Computed values

dried a-SiO2 with strained, exposed Si atoms and 1.4 free OH groups per nm², C atom (bonded to 2 O and C) of intact adsorbed CF3COOH, coverage 0.69 per nm² | r²SCAN+rVV10 (remark: one small patch, and a learned potential made the glass; the surface is metastable, as it has a lower form; at best metastable, as a reacted form is lower) | length of the shortest carbon–oxygen bond 1.24 Å | length of the longest carbon–oxygen bond 1.27 Å | C-C bond distance 1.54 Å | height along the surface normal, measured from the adsorbate-free slab's topmost heavy atom 0.4 Å